First-principles data

Compound, Symmetry, Theory, Remark, Result
orthorhombic Ti₄ZnN₂, #63, r²SCAN, -, "r2SCAN plasma frequency 3.05 eV; r2SCAN square-wire resistivity ρ (w = 8 nm, T = 300 K) 28.1 μΩ·cm; r2SCAN electron-phonon resistivity at 77 K in the Ziman approximation 2.44 μΩ·cm; Drude relaxation time at 300 K (r2SCAN) 17.6 fs; phonon-limited temperature coefficient of resistivity α (r2SCAN, 300 K) 0.425 % per K; electrical resistivity anisotropy ratio (max/min) 3.35"
monoclinic CuFeO₃, #10, r2SCAN+U, -, G-modulus 82 GPa; modulus of elasticity 211 GPa
orthorhombic MgZn₂S₃, #36, Boltzmann equation in r2SCAN+rVV10, -, "wave-like tunneling fraction of the lattice thermal conductivity at 300 K from the Boltzmann transport equation with r2SCAN 0.94 %; lattice thermal conductivity anisotropy ratio κ_max/κ_min at 300 K (BTE, r2SCAN) 1.17; minimum over directions of the lattice thermal conductivity κl at 300 K from r2SCAN Boltzmann transport 14.56 W/mK; r2SCAN Boltzmann-equation mean phonon linewidth relative to frequency at 300 K 1.35 %; BTE-calculated mean phonon thermal conductivity κph at 300 K using the r²SCAN functional 15.70 W/mK"
monoclinic Pb₂OSe, #11, r²SCAN, -, calculated electronic band gap 1.64 eV
monoclinic CsCu₃TiSe₄, #3, r2SCAN+rVV10, -, mass density 4.78 g/cm^3; formation energy with respect to competing phases 6 meV atom⁻¹; energy of cohesion 4.07 eV atom⁻¹
hexagonal Y₃Cu₂In₃, #189, r²SCAN, -, mass density 6.68 g/cm^3; formation energy with respect to competing phases 49 meV atom⁻¹; energy of cohesion 3.90 eV atom⁻¹; density of states at the Fermi energy 0.52 per eV per atom
hexagonal Zr₅In₃C (112̄0), #193, r²SCAN, -, specific surface energy 1.56 J/m^2
tetragonal Ag₂InAlSe₄, #82, HSE, -, smallest HSE06 direct gap between the first and second conduction bands near the band edge (up to 5 eV) 1.86 eV
tetragonal Ag₂CdSiTe₄, #121, GLLB-SC, -, calculated bandgap Eg from the GLLB-SC potential 0.91 eV
rhombohedral PrGeO, #166, r2SCAN+rVV10, -, formation energy from the elements -2.27 eV atom⁻¹
Fe14O15, P-1, Boltzmann equation in r2SCAN+U, without scattering by spins, "lattice thermal conductivity anisotropy κ_max/κ_min at 300 K (r2SCAN+U, BTE) 1.13; smallest principal value of the lattice thermal conductivity tensor at 300 K from the Boltzmann transport equation with r²SCAN+U 5.37 W/mK; Tr(κph)/3 at 300 K from the phonon Boltzmann equation at the r2SCAN+U level 5.69 W/mK; r2SCAN+U direction-averaged lattice thermal conductivity κL for 50 nm grains at 300 K 3.5 W/mK"
cubic Zn₄B₆O₁₂Se, #217, r²SCAN, -, mass density 4.38 g/cm^3; formation energy with respect to competing phases -17 meV atom⁻¹; energy of cohesion 5.66 eV atom⁻¹
rhombohedral Ti₂CN, #166, r²SCAN, -, "r2SCAN Fermi-surface spread of the superconducting gap Δk, including any spin-orbit correction 56 %; clean-limit λL (r2SCAN, SOC-corrected where applicable) 38 nm; ξ0 (clean limit) 320 nm; λep⟨(ħω)²⟩ in r²SCAN, including any correction for spin–orbit coupling 1208 meV²; r2SCAN logarithmically averaged phonon energy ħω_log, with the spin-orbit coupling correction if any 42.9 meV"
TaIr8, I4/mmm, r²SCAN, -, net spin moment 0.00 μ_B/atom
tetragonal Hg₂SiSe₄, #121, r2SCAN+rVV10, -, net spin moment 0.00 μ_B/atom
triclinic BaTi₆O₁₃, #2, r²SCAN, -, LTC in the direction of easiest heat flow at 300 K from the phonon Boltzmann equation at the r2SCAN level 2.54 W/mK